Computed values

rucklidgeite (Bi2PbTe4); r2SCAN+rVV10 and r2SCAN; electron Fröhlich coupling constant 0.339; polaron binding energy for electrons 5.0 meV; effective mass of the electron polaron 0.15 m0; dimensionless Fröhlich hole–phonon coupling constant 0.368; h⁺ polaron binding energy 5.4 meV; m_pol (holes) 0.18 m0
ScGaAl2S6 (space group C2/c), at 300 K; r2SCAN; lattice thermal conductivity κ_L 1.3 W/m·K; lattice thermal conductivity κ_l in the absence of isotopic disorder 1.3 W/m·K; phonon thermal conductivity for a grain size of 100 nm 1.1 W/m·K; phonon thermal diffusivity D_ph 0.71 mm²/s; C_V per unit volume 1.78 MJ/(m³ K); heat-capacity-weighted mean anharmonic linewidth relative to frequency (%) 6.3
ZnSiTeO6 (space group P-31c); r2SCAN; √⟨u_c²⟩ of Zn at 298 K 0.081 Å; square root of the mean-square displacement (MSD) of Zn along an axis normal to c at 298 K 0.084 Å; √⟨u_c²⟩ of Si at 298 K 0.066 Å; square root of the mean-square displacement (MSD) of Si along an axis normal to c at 298 K 0.056 Å; √⟨u_c²⟩ of Te at 298 K 0.062 Å; square root of the mean-square displacement (MSD) of Te along an axis normal to c at 298 K 0.049 Å
Ga3Ge2O14SbSr3 (space group P321), holes in the valence band; HSE06 with spin–orbit coupling (remark: The holes are so heavy that they may hop rather than move in bands, which the calculation assumes); Seebeck coefficient (1e+18 cm⁻³ doping, 900 K) 847 μV/K; Seebeck coefficient (1e+19 cm⁻³ doping, 900 K) 649 μV/K; Seebeck coefficient (1e+20 cm⁻³ doping, 900 K) 450 μV/K; Seebeck coefficient (1e+21 cm⁻³ doping, 900 K) 250 μV/K
CaMnO3 (calcium manganese oxide) (space group R-3), at a temperature of 600 K; r2SCAN+U; percentage ratio of third-order to harmonic forces under classical thermal sampling 19; 100 × τ_4ph⁻¹/τ_total⁻¹ for heat-carrying modes 7; Wigner coherence term as a percentage of total κ_L 14
K2Se3 (dipotassium triselenide) (space group Cmc21); r2SCAN and r2SCAN+rVV10 (remark: signs depend on the cell's orientation); lattice contribution to the linear electro-optic coefficient r33 5.87 pm/V; lattice contribution to the linear electro-optic coefficient r51 5.18 pm/V; lattice contribution to the linear electro-optic coefficient r13 5.26 pm/V; lattice contribution to the linear electro-optic coefficient r23 0.64 pm/V; lattice contribution to the linear electro-optic coefficient r42 1.34 pm/V
As3BiS6 (space group P21/m), conduction electrons; HSE06 with spin–orbit coupling; maximum PF/τ at 300 K 8.3 ×10¹⁰ W/(m K² s); maximum PF/τ at 600 K 14 ×10¹⁰ W/(m K² s); maximum PF/τ at 900 K 19 ×10¹⁰ W/(m K² s)
IrO4Y (space group P21/c); r2SCAN (remark: has imaginary modes); largest imaginary phonon frequency -19 cm⁻¹